First-principles data

## monoclinic HfO2 (P21/c), S on O's site next to interstitial H, charge -1, at a 3-fold site of O, C1 symmetry, local vibrational mode: the highest of 3
HSE06 at r2SCAN's lattice results
wave number within the harmonic approximation: 1614 1/cm

## low quartz (silica), nearest-neighbor As_Si–C_O pair, charge 0, C1 symmetry, local vibrational mode: the highest of 2, mainly a stretch of O-C
HSE06 at r2SCAN's lattice results
remark: its lab check passed, but had no case like this
wave number within the harmonic approximation: 1360 1/cm

## otherwise H-terminated Si(110), band of the Si-H stretch of SiH3 bonded to Ge (one mode per cell) at the reacting site before the step SiH3* → SiH* + H2(g) (at two bonded surface atoms (Ge-SiH3 and Ge-H)), 1.3 nm² surface cell
PBEsol results
wave number (harmonic): 2168 1/cm

## β-silicon nitride (P63/m), nearest-neighbor B_Si–C_N pair, charge +2, C1 symmetry, local vibrational mode: the 2nd highest of 3
PBEsol at r2SCAN's lattice results
wave number within the harmonic approximation: 1193 1/cm

## hydroxylated α-Al2O3(0001) surface with 15.3 bridging OH groups per nm², band of the antisymmetric deformation of SiH3 bonded to O (2 modes per cell) at the reacting site after the step O-H* + SiH3(NSi2H6) → O-SiH3* + disilazane, 1.4 nm² surface cell
PBEsol results
remark: such values missed their lab check in r2SCAN+rVV10; the product may have lower forms
intensity-weighted average harmonic wavenumber: 902 1/cm

## IGZO (P2/m), nearest-neighbor Li_Zn–H_i pair, Ga and Zn ordered in rows, charge 0, C1 symmetry, local vibrational mode: the 3rd highest of 3, a bend or wag of H across its bond to O
PBEsol at r2SCAN's lattice results
wave number within the harmonic approximation: 1064 1/cm

## clean Si0.25Ge0.75(001)-2×1, band of the antisymmetric Si-Cl stretch of Cl bonded to Si (one mode per cell) at the reacting site after the step SiH2Cl2(g) → SiHCl2* + H* (at the two atoms of one dimer (bare Si and bare Si)), 2.5 nm² surface cell
PBEsol results
remark: the product may have lower forms
wave number (harmonic): 550 1/cm

## 4H-silicon carbide, nearest-neighbor B_Si–H_i pair, 4H polytype, charge 0, C3v symmetry, local vibrational mode: the 2nd highest of 3, in a phonon gap
PBEsol at r2SCAN's lattice results
remark: its lab check passed, but had no case like this
harmonic frequency calculated in the 96-atom host supercell with one k-point: 663 1/cm